First-principles data

orthorhombic intermetallic CaPdIn (101) in #62, CaPd termination above Ca by r2SCAN meta-GGA -> half the trace of the surface stress tensor (tensile positive) 1.0 N/m
orthorhombic intermetallic TiNi₂Cu (010) in #59, half a plane of Ni termination above TiCu by r2SCAN meta-GGA -> half the trace of the surface stress tensor (tensile positive) 1.8 N/m
FeRh4Si2 in R-3m, (10-11) surface, ending in Rh over Si, Rh and Fe by r2SCAN meta-GGA -> half the trace of the surface stress tensor (tensile positive) 1.5 N/m
TaFeGe in Pnma, (101) surface, ending in TaGe over Ta by r2SCAN meta-GGA -> half the trace of the surface stress tensor (tensile positive) 2.3 N/m
Rb2Cu2TiS4 in P42/mcm, (001) surface, ending in half a plane of Rb over 2 S by r2SCAN meta-GGA (remark: The ionisation energy lies outside the usual range, so it may be wrong) -> half the trace of the surface stress tensor (tensile positive) -0.2 N/m
orthorhombic LaAsS (001) in #62, LaS termination above As by r2SCAN meta-GGA -> half the trace of the surface stress tensor (tensile positive) 0.8 N/m
orthorhombic lanthanum nickel silicide (La₃Ni₄Si₄) in #71, (100) face, La₃Ni₄Si₄ termination above La₃Ni₄Si₄ by r2SCAN meta-GGA -> half the trace of the surface stress tensor (tensile positive) 1.2 N/m
Fe7Co in R-3m, (11-20) surface, ending in Fe7Co over Fe7Co by r2SCAN meta-GGA -> half the trace of the surface stress tensor (tensile positive) 2.0 N/m
Tc2P3 in C2/m, (001) surface, ending in TcP over P by r2SCAN meta-GGA -> half the trace of the surface stress tensor (tensile positive) 2.4 N/m
Sc3Mg3Rh2 in P-62m, (10-10) surface, ending in half a plane of ScMg over Mg by r2SCAN meta-GGA -> half the trace of the surface stress tensor (tensile positive) 0.3 N/m
orthorhombic intermetallic ZrRh (100) in #62, Rh termination above Zr by r2SCAN meta-GGA -> half the trace of the surface stress tensor (tensile positive) 2.0 N/m
ScTi2 in Cmcm, (001) surface, ending in ScTi2 over ScTi2 by r2SCAN meta-GGA -> half the trace of the surface stress tensor (tensile positive) 0.8 N/m